Computed values

| formula | symmetry | method | colour CIELAB (L*) | colour CIELAB (a*) | colour CIELAB (b*) | colour CIELAB (C*) |
|---|---|---|---|---|---|---|
| tetragonal MgNi$_2$RhB | P4/mmm, tetragonal | r2SCAN | 82 | 1 | 8 | 8 |